SrLa8Ir4 (C2/m) by r²SCAN -> bulk modulus 34 GPa
Ca₂RuIrGe₂ (Ibam, No. 72), Mössbauer signal from 193Ir nuclei by r²SCAN -> isomer shift against Ir metal (Ir) -0.42 mm/s
W₈Mn (I4/mmm, No. 139) by r²SCAN -> reflectance (450 nm) 54 %, reflectance (550 nm) 53 %, reflectance (633 nm) 58 %, reflectance (650 nm) 59 %
Pb₂AuI₇ (P-1, No. 2) by r2SCAN+rVV10 -> hydrostatic bulk modulus 16.0 GPa
CaO₂ (Pna2₁, No. 33) by r2SCAN shifted to the HSE06 gap -> refractive index at long wavelengths 1.75, electronic permittivity 3.05, refractive index at 589 nm 1.77, birefringence at long wavelengths 0.086, birefringence at 589 nm 0.091, Abbe number 51; vs experiment: CaO2 (tetragonal, I4/mmm): refractive index = 1.895 (at 589 nm)
Ca₂AsAt (R-3m, No. 166) by r2SCAN+rVV10 -> mean electron mass 0.47 m_e
Ba2LaAlSe5 (Cmc21) by r2SCAN+rVV10 -> field gradient Vzz (La) 2.47 ×10²¹ V/m², field gradient's asymmetry (La) 0.10, quadrupole coupling size (La) 12.3 MHz, highest NQR line (La) 2.64 MHz, field gradient Vzz (Al) -1.83 ×10²¹ V/m², field gradient's asymmetry (Al) 0.29
La₂MnSnSe₅ (Cmc2₁, No. 36) by r2SCAN+rVV10 shifted to the HSE06 gap -> calculated onset above band gap 0.64 eV, onset of direct absorption at 10 per μm 2.22 eV, direct absorption at 589 nm 6.6 per μm, efficiency of an ideal solar cell 0.5 μm thick by direct absorption 19.0 %